DFT results

| crystal | space group | theory | result | experimental value |
|---|---|---|---|---|
| BiAlO3 | Cm | r²SCAN+rVV10 | volumetric mass density 8.07 g/cc; formation energy ΔE_cp relative to the most competing phases 36 meV/atom; cohesive energy of the solid 5.29 eV/atom | BiAlO3 (perovskite, R3c): density = 8.201 g/cm³ (from unit-cell volume) |
| epsilon-Au3In | - | r2SCAN | shear modulus G 19 GPa; Young's modulus of elasticity 53 GPa | - |
| LiCdInF6 | P-31c | r2SCAN | atomic volume 13 A^3/atom | - |
| Zr6RePd2 | P-62m | PBEsol | E_form -0.3 eV/atom | - |
| HoNiSb2 | P4/nmm | r2SCAN | E_form -0.7 eV/atom | - |
| MoHg2P2S2 | P3m1 | HSE06 | theoretical VBM–CBM gap 0.3 eV | - |
| BaFeON | P31 | r²SCAN+rVV10 | volumetric mass density 5.60 g/cc; formation energy ΔE_cp relative to the most competing phases 34 meV/atom; cohesive energy of the solid 5.17 eV/atom | - |
| Mn2Ni4GaGe | P4/mmm | r2SCAN | volumetric mass density 8.42 g/cc; formation energy ΔE_cp relative to the most competing phases 11 meV/atom; cohesive energy of the solid 4.31 eV/atom; DOS at E_F 0.50 per eV per atom | - |